Computed values

With HSE06, we obtain for the indium–hydrogen complex (In(Sn)–H(i)) in cassiterite (SnO2) (charge +1, spin 1/2, about C1 symmetry, nucleus: Sn with 6 O at 2.04 to 2.09 Å, 4.91 Å from the atom with the most spin) (remark: the isotropic part lacks core polarization) a smallest-magnitude ¹¹⁹Sn A-tensor principal component of 12.1 MHz, an intermediate-magnitude principal value of the ¹¹⁹Sn hyperfine tensor of 14.1 MHz and an A(¹¹⁹Sn) principal value (largest in magnitude) of 14.2 MHz.